r2SCAN+U predicts that Mg2V3O8 in C2/m has a mean net atomic charge of Mg from Bader analysis of 1.78 e, a mean net atomic charge of V from Bader analysis of 2.19 e and a mean net atomic charge of O from Bader analysis of -1.27 e.
r2SCAN gives ZnIr$_{2}$Ca$_{2}$Ge$_{3}$ in Cm a mean net atomic charge of Ca from Bader analysis of 1.40 e, a mean net atomic charge of Ir from Bader analysis of -1.36 e, a mean net atomic charge of Zn from Bader analysis of 0.11 e and a mean net atomic charge of Ge from Bader analysis of -0.06 e.
r2SCAN predicts that Rh$_{2}$Ni$_{2}$Co$_{3}$ in C2/m has a mean net atomic charge of Co from Bader analysis of 0.25 e, a mean net atomic charge of Ni from Bader analysis of 0.04 e and a mean net atomic charge of Rh from Bader analysis of -0.42 e.
r2SCAN gives CuFeGe in P4/nmm a mean net atomic charge of Fe from Bader analysis of 0.24 e, a mean net atomic charge of Cu from Bader analysis of -0.04 e and a mean net atomic charge of Ge from Bader analysis of -0.20 e.
r2SCAN+rVV10 gives GaAg$_{2}$GeSe$_{4}$ in I-4 a mean net atomic charge of Ag from Bader analysis of 0.33 e, a mean net atomic charge of Ga from Bader analysis of 1.06 e, a mean net atomic charge of Ge from Bader analysis of 0.82 e and a mean net atomic charge of Se from Bader analysis of -0.63 e.
r2SCAN gives NbHf$_{2}$Sc$_{3}$N$_{6}$ in C2/m a mean net atomic charge of Sc from Bader analysis of 1.79 e, a mean net atomic charge of Hf from Bader analysis of 2.19 e, a mean net atomic charge of Nb from Bader analysis of 1.78 e and a mean net atomic charge of N from Bader analysis of -1.92 e.
r2SCAN predicts that GaRuHf in P-62m has a mean net atomic charge of Hf from Bader analysis of 1.59 e, a mean net atomic charge of Ru from Bader analysis of -1.46 e and a mean net atomic charge of Ga from Bader analysis of -0.12 e.
r2SCAN predicts that RhTmGe in Pnma has a mean net atomic charge of Tm from Bader analysis of 1.62 e, a mean net atomic charge of Rh from Bader analysis of -1.08 e and a mean net atomic charge of Ge from Bader analysis of -0.54 e.
r2SCAN+rVV10 predicts that Ga$_{2}$Tl$_{2}$Te$_{3}$ in C2/m has a mean net atomic charge of Tl from Bader analysis of 0.47 e, a mean net atomic charge of Ga from Bader analysis of 0.51 e and a mean net atomic charge of Te from Bader analysis of -0.65 e.
r2SCAN predicts that Sn$_{6}$Mn$_{6}$Pr in Immm has a mean net atomic charge of Pr from Bader analysis of 1.34 e, a mean net atomic charge of Mn from Bader analysis of 0.31 e and a mean net atomic charge of Sn from Bader analysis of -0.53 e.
r2SCAN gives AgSc(SeO3)2 in Pnma a mean net atomic charge of Ag from Bader analysis of 0.74 e, a mean net atomic charge of Sc from Bader analysis of 2.18 e, a mean net atomic charge of Se from Bader analysis of 2.09 e and a mean net atomic charge of O from Bader analysis of -1.18 e.
r2SCAN gives Pt$_{5}$RhY$_{6}$ in Immm a mean net atomic charge of Y from Bader analysis of 1.73 e, a mean net atomic charge of Rh from Bader analysis of -1.51 e and a mean net atomic charge of Pt from Bader analysis of -1.78 e.
r2SCAN predicts that Sc6SnGe2Se3 in C2/m has a mean net atomic charge of Sc from Bader analysis of 1.60 e, a mean net atomic charge of Sn from Bader analysis of -1.59 e, a mean net atomic charge of Ge from Bader analysis of -1.88 e and a mean net atomic charge of Se from Bader analysis of -1.42 e.
r2SCAN predicts that Fe2Rh9Cu in P4/mmm has a mean net atomic charge of Fe from Bader analysis of 0.80 e, a mean net atomic charge of Rh from Bader analysis of -0.21 e and a mean net atomic charge of Cu from Bader analysis of 0.26 e.
r2SCAN gives PdCaBa$_{2}$ in Pnna a mean net atomic charge of Ba from Bader analysis of 0.83 e, a mean net atomic charge of Ca from Bader analysis of 0.54 e and a mean net atomic charge of Pd from Bader analysis of -2.20 e.
r2SCAN gives Ni$_{4}$LaAs$_{3}$ in P4/mmm a mean net atomic charge of La from Bader analysis of 1.55 e, a mean net atomic charge of Ni from Bader analysis of 0.07 e and a mean net atomic charge of As from Bader analysis of -0.61 e.